Computed values

Q: What does r2SCAN+D3(BJ) give for TaMoSe4 (C2/m)?
A: The average distance between Ta and its 6 nearest neighbours is 2.572 angstrom.

Task: estimate the r2SCAN meta-GGA result for strontium metatantalate (SrTa2O6) (C2/m).
Answer: average distance between Ta and its 6 nearest neighbours 2.022 angstrom